Computed values

zinc blende ZnS with Mg on 25% of the cation sites, stress-free, one quasi-random Zn36Mg12S48 cell by r2SCAN+rVV10 => effective CN of Zn 4.0, average bond length of Zn 2.334 Å, effective CN of Mg 4.0, average bond length of Mg 2.421 Å, effective CN of S 4.0, average bond length of S 2.353 Å
ZnO:Be (25 cat%), layered hexagonal structure with the layers fixed flat, epitaxial constraint: wurtzite-phase (0001), biaxial strain +1%, single quasirandom configuration, Zn₃₆Be₁₂O₄₈ by r2SCAN+rVV10 => effective CN of Zn 3.5, average bond length of Zn 1.918 Å, effective CN of Be 3.0, average bond length of Be 1.574 Å, effective CN of O 2.6, average bond length of O 1.750 Å